According to r2SCAN, AuCrSe₂ (space group No. 160) has a formation energy per atom of -0.44 eV per atom.
According to HSE06, on the structure from r²SCAN, CsW(PO₄)₂ (space group No. 12) has an electronic contribution to the relative permittivity at the HSE06 level of 2.92.
At the r2SCAN level, a (011̄4)-oriented surface of Sc₄C (space group No. 164) shows a surface formation energy of 1.22 J/m2.
According to r2SCAN, Mo₃Cr₂MnB₄ (space group No. 38) has a cell volume per atom of 10.2 Å³ per atom.
According to r2SCAN, a (210)-oriented surface of Mn₃Co₈Si₅ (space group No. 221) has a surface formation energy of 2.51 J/m2.
At the revTPSS level, SrPd₄Al₈ (space group No. 139) shows a cell volume per atom of 16.4 Å³ per atom.
According to HSE06, Lu₃InS₆ (space group No. 36) has a calculated smallest direct gap of 3.23 eV.
At the HSE06 level, CsICl₂ (space group No. 166) shows a calculated smallest direct gap of 3.50 eV.
According to Boltzmann equation in r²SCAN, Al₂GeS (space group No. 122) has a r2SCAN BTE coherent share of κ_lat at room temperature of 1.48 %, a max/min LTC anisotropy at room temperature (DFT-r2SCAN + BTE) of 1.06, a lowest directional κL at room temperature (r2SCAN) of 16.38 W/(m·K), a mean fractional phonon linewidth at room temperature from r²SCAN Boltzmann transport calculations of 0.72 % and a BTE-calculated mean phonon thermal conductivity κph at room temperature using the r²SCAN functional of 16.72 W/(m·K).
At the r2SCAN level, Ta₂Ni₃Ru₃ (space group No. 47) shows a volumetric mass density of 13.15 g cm⁻³, a signed distance to the hull of all other phases (positive above) of 10 meV atom⁻¹, a cohesive energy per atom of 6.37 eV per atom and a N(EF) of 0.67 per eV per atom.
According to r²SCAN0, Ba₂O(SeO₄) (space group No. 12) has a formation energy per atom of -2.09 eV per atom.
At the HSE06 level, CaLa₂Se₄ (space group No. 122) shows a calculated band-gap energy of 2.57 eV.